Simulation summary

Meep, on r2SCAN run on Sc2Ni3B6 [Cmmm] finished: extinction ratio of the wire-grid polariser at a wavelength of 365 nm = 24.1 dB, WGP transmittance at 365 nm = 65 %
Meep, on r2SCAN with the gap of HSE06 run on AlGeO3 [R-3] finished: extinction ratio of the wire-grid polariser at a wavelength of 365 nm = 0.7 dB, WGP transmittance at 365 nm = 94 %
Meep, on r2SCAN+rVV10 run on Ni6SbTe2 [I4mm] finished: extinction ratio of the wire-grid polariser at a wavelength of 365 nm = 19.8 dB, WGP transmittance at 365 nm = 65 %
Meep, on r2SCAN+U with the gap of HSE06 run on Gd2W4O15 [P21/c] finished: extinction ratio of the wire-grid polariser at a wavelength of 365 nm = 0.0 dB, WGP transmittance at 365 nm = 96 %
Meep, on r2SCAN run on Ca2Pt6As3 [P-62m] finished: extinction ratio of the wire-grid polariser at a wavelength of 365 nm = 23.5 dB, WGP transmittance at 365 nm = 65 %
Meep, on r2SCAN run on Sc3FeAl3Ge2 [P-62m] finished: extinction ratio of the wire-grid polariser at a wavelength of 365 nm = 35.9 dB, WGP transmittance at 365 nm = 65 %
Meep, on r2SCAN run on LiMg6Ga [Amm2] finished: extinction ratio of the wire-grid polariser at a wavelength of 365 nm = 22.6 dB, WGP transmittance at 365 nm = 82 %
Meep, on r2SCAN run on Co2ZnGe [Fm-3m] finished: extinction ratio of the wire-grid polariser at a wavelength of 365 nm = 17.3 dB, WGP transmittance at 365 nm = 67 %